Computed values

With hybrid DFT (HSE06), we obtain for HfGeO4 in I41/amd, #141 an electron effective mass of 0.46 electron masses.

With DFT (r2SCAN), we obtain for V_Nb^× (site 1 of 2) in Nb3WMo4 in P4/mmm, #123 (32-atom cell, from the pure elements) a formation energy of 4.91 eV.

With PBEsol+DMFT, we obtain for VCrFe in P4/nmm, #129 a largest lasting moment of a d shell in the paramagnet of 0.872 μB, a largest instantaneous moment of a d shell of 1.923 μB and a mass enhancement of the quasiparticles of 2.114.

With WC, we obtain for AlB2-type TiB2 a density of states within about 0.4 eV of the Fermi level of 0.142 states/eV per atom.